Computed values

HSE06 with spin–orbit coupling predicts that a CdTe/MgTe0.6875Se0.3125 heterostructure, strained to CdTe (110) has an electron barrier from the first layer into the second of 0.507 eV, a hole barrier from the first layer into the second of 0.526 eV, a calculated first layer's gap of 1.27 eV and a calculated second layer's gap of 2.30 eV.